Calculated properties

Formula	System	Theory	Remark	Result
SiC* on Al/Ir-terminated IrAl(110)	-	r²SCAN+rVV10//rev-vdW-DF2	the same calculation in rev-vdW-DF2 missed its lab check	formation energy referenced to gas-phase CH₄, SiH₄ and H₂ 2.01 eV
fluorinated bixbyite Y₂O₃(111) with 3.1 F/nm²	reaction YCl* + 2 F* → Y vacancy + YF2Cl(g) at a top Y atom (originally bonded to 3 O and 3 F), 1.94 nm² cell	HSE06-D3(BJ)//r²SCAN+rVV10	not checked against measurements	desorption energy (E_des) of the etch product 8.66 eV
dissociation of adsorbed Cp into adsorbed cyclo[CCHCHCHCH] and an adsorbed H atom on Ru(0001)	-	r²SCAN+rVV10//rev-vdW-DF2	the same calculation in rev-vdW-DF2 missed its lab check	activation energy from the adsorbed reactant 0.90 eV
Si-N hydrolysis reaction, assisted by H₂PO₄⁻, in aqueous etching of silicon nitride (modeled as a Si(OH)₃-N(SiH₃)₂ cluster)	3 further explicit waters, etchant at 1 mol/L, associative path	ωB97M-V/C-PCM//B3LYP-D4	this method missed its lab check; the change with temperature is unreliable; ωB97M-V's Si-N barriers are far below those from measured etch rates	log10 of the reaction rate per bond in 1/s from the Eyring equation at 80 °C with 1 M etchant -0.9; log10 of the reaction rate per bond in 1/s from the Eyring equation at 160 °C with 1 M etchant -0.3